DFT results

Formula & Space group & System & Functional & Remark & Result \\
\hline
fragmentation of SiHOCH(CH2N(CH3)2)(CH3) adsorbed on Cu(111) into the surface species SiH and 1-(dimethylamino)propan-2-olate & - & dmap: 1-dimethylamino-2-propoxide & optB88-vdW//rev-vdW-DF2 & the same calculation in rev-vdW-DF2 missed its lab check & activation energy from the adsorbed reactant 1.18 eV \\
cubic rhodium aluminide & Pm-3m & 1/2[1-11](110) slip, under 3% tensile strain along the plane's normal, counting the work against that constant stress & RPBE on r2SCAN geometries & not checked against measurements & GSFE at full slip (normal relaxation only) 774 mJ/m² \\
hexagonal wurtzite ZnO(0001) surface hydroxylated with 5.6 bridge-bonded OH per nm² & - & reaction O-H* + ZnEt2 → O-ZnEt* + C2H6 (first ligand exchange), 1.08 nm² cell & transition-state theory on ωB97M-V//r2SCAN+rVV10 & r2SCAN+rVV10 missed its lab check on barriers; a barrierless path may exist; a higher saddle may lie on the way; the polar slab has an unscreened field & log10(k/s⁻¹) from an intermediate at 100 °C -3.8; log10(k/s⁻¹) from an intermediate at 200 °C -0.4; log10(k/s⁻¹) from an intermediate at 300 °C 1.8; log10(k/s⁻¹) from an intermediate at 400 °C 3.3 \\
amorphous InGaZnO_x (In/Ga/Zn molar ratio 4/2/3) & - & O atom (bonded to 2 In and 1 Ga; 3.28 Å from the defect) at an O vacancy holding one H (charge -1; as H on metal; the missing O was bonded to 3 In and 1 Zn; nearest metals In at 1.9 Å, In at 2.2 Å, In at 2.2 Å, In at 2.4 Å and Zn at 2.9 Å) & HSE06 on r2SCAN geometries & such values missed their lab check; a learned potential made the glass; it may ionize in a larger cell; metals trap two of the electrons, and in HSE06 such forms are almost never as stable as charge +1 & NQCC C_Q for ¹⁷O 5.42 MHz \\
adsorbate-free Si0.5Ge0.5(100) with p(2×2) dimer buckling & - & reaction PH2(tBu) → PH(tBu)* + H* (PH2(tBu) = (tert-butyl)phosphine), 1.22 nm² cell & r2SCAN+rVV10 & one random arrangement of the alloy & dTS(P–Si) of the bond formed in the reaction 2.27 Å; dTS(H–Ge) of the bond formed in the reaction 1.93 Å; P–H separation at the saddle point for the bond that breaks 1.65 Å; minimum possible magnitude of the transition state's imaginary frequency 789 cm⁻¹; zero-point correction to the activation energy measured from the separated reactants -0.05 eV \\
bare W(110) & - & HfCl4 adsorbed on a full inhibitor layer of (dimethylamino)dimethyl(octyl)silane (bound by SiMe2(nOct)(NMe2) → SiC11H26N* + CH3*; 1.3 per nm²), less one molecule per cell,, 1.48 nm² cell & r2SCAN+rVV10 & - & shortest Cl–W distance between the molecule and the surface (Cl in the molecule, W in the surface) 2.55 Å; shortest Hf–W distance between the molecule and the surface (Hf in the molecule, W in the surface) 2.94 Å; h(Hf) of the precursor above the uppermost heavy atom of the unperturbed layer -1.3 Å; Bader charge of the adsorbate -0.79 e \\
amorphous InGaZnO4 of low density (4.75 g/cm³) & - & O atom (bonded to 2 In and 1 Zn; 3.95 Å from the defect) at interstitial H (charge -1; as a hydroxyl; nearest metals Ga at 2.4 Å, Zn at 2.7 Å, In at 2.7 Å, In at 2.9 Å and Ga at 2.9 Å) & r2SCAN & not checked against measurements; a learned potential made the glass; it may ionize in a larger cell; metals trap two of the electrons, and in HSE06 such forms are almost never as stable as charge +1; without the cell's charged background, about 0.2 eV higher per unit of positive charge; with the core hole its sign may differ & initial-state O 1s core-level binding energy shift relative to the O average in the defect-free film -0.94 eV; ΔEB(O 1s, initial state) with respect to the same site in the defect-free cell 0.03 eV \\
gaseous LaCl3(NHMe2) & - & name: trichloro(dimethylamine)lanthanum & binary-encounter-Bethe (BEB) theory on Hartree-Fock orbitals with an ωB97M-V threshold & not checked against measurements; Hartree-Fock's electronic state may differ from DFT's & electron-impact TICS at 12 eV 0.558 Å²; electron-impact TICS at 15 eV 3.52 Å²; electron-impact TICS at 20 eV 8.50 Å²; electron-impact TICS at 30 eV 15.2 Å²; electron-impact TICS at 50 eV 20.9 Å²; electron-impact TICS at 70 eV 22.0 Å² \\
non-crystalline Ga-Zn oxide of metal composition Ga:Zn = 5:1 & - & O atom (neighbours Ga at 1.81 Å (which has 5 O), Ga at 1.81 Å (4 O), Ga at 2.28 Å (4 O); 4.45 Å from the defect) at an O vacancy holding one H (charge 0; as H on metal; the missing O was bonded to 3 Ga; nearest metals Ga at 1.8 Å, Ga at 1.9 Å, Ga at 2.3 Å, Ga at 2.9 Å and Ga at 3.3 Å) & r2SCAN & a learned potential made the glass; this form is never the stable one in HSE06 & integrated s spin density within the atom's PAW sphere 0.004 electrons; p contribution to the atom's net spin in its projector augmented-wave (PAW) sphere 0.040 electrons \\
fluorinated α-Al2O3(0001) with 10.2 F/nm² & - & ligand transfer F* + HCl → Cl* + HF, which hands Cl to a top Al atom (originally bonded to 2 O and 2 F), 1.37 nm² cell & r2SCAN+rVV10 & this method missed its lab check on barriers; no saddle was found; the starting site has a lower form & ΔE‡ relative to the adsorbed state 0.65 eV; overall activation barrier including product desorption (maximum energy increase from any state to a subsequent one) 0.65 eV \\
reaction Rh(acac)(CO)2(g) + 27/4 O2(g) → Rh(s) + 7 CO2(g) + 7/2 H2O(g) & - & acac: acetylacetonate & ωB97M(2) with measured sublimation enthalpies & the same calculation in ωB97M-V missed its lab check & 298 K reaction enthalpy -29.90 eV \\
adsorbed Mo(NH2)(OH) on β-phase Mo2N(001) with a mixed Mo–N termination & - & - & r2SCAN+rVV10//rev-vdW-DF2 & the same calculation in rev-vdW-DF2 missed its lab check; the program warned about an electronic state & formation energy referenced to solid Mo and gas-phase NH3, H2O and H2 -1.65 eV \\
reaction Mo(PhEt)2* → Mo(PhEt)* + PhEt* on Mo(110) & - & PhEt: ethylbenzene & RPBE//rev-vdW-DF2 & the path may rise further; only an estimate, as no saddle converged & ETS relative to the gas-phase reactant 1.34 eV \\
amorphous InGaZnO_x (In/Ga/Zn molar ratio 3/1/2) & - & O atom (bonded to 2 In, 1 Ga and 1 Zn; 2.79 Å from the defect) at interstitial H (charge -1; as H on metal; nearest metals In at 1.8 Å, In at 2.1 Å, Zn at 2.6 Å, Ga at 3.1 Å and In at 3.2 Å) & r2SCAN & not checked against measurements; a learned potential made the glass; usually not the lowest form at this charge; without the cell's charged background, about 0.2 eV higher per unit of positive charge; with the core hole its sign may differ & initial-state O 1s core-level binding energy shift relative to the O average in the defect-free film 0.55 eV; ΔEB(O 1s, initial state) with respect to the same site in the defect-free cell -0.12 eV \\
wurtzite-type GaN with gadolinium substituted on 41.7% of the cation sites & - & stress-free, one quasi-random Ga28Gd20N48 cell, single domain & r2SCAN & the same calculation in r2SCAN+rVV10 missed its lab check & piezoelectric coefficient d33 17.4 pm/V; piezoelectric coefficient d31 -8.1 pm/V; piezoelectric coefficient d15 -6.8 pm/V; d33,f with in-plane substrate clamping, along c 8.16 pm/V \\
trigonal tellurium & - & Cl_Te & r2SCAN+rVV10 & - & number of unpaired electrons (q = +1) 0.0; number of unpaired electrons (q = 0) 1; number of unpaired electrons (q = -1) 0.0; local magnetic moment on the Cl atom in charge state 0, within its PAW sphere 0.04 μ_B \\